{"compound": "pristine tungsten (110) substrate", "system": "surface W atom (bonded to H and 10 W; level with the adsorbate-free surface's top heavy atom) beside intact adsorbed SiMe3(NEt2), coverage = 0.88/nm2", "method": "r²SCAN+rVV10", "length of the W–H bond [angstrom]": 2.20, "shortest W–W bond length [angstrom]": 2.68, "longest W–W bond length [angstrom]": 3.18}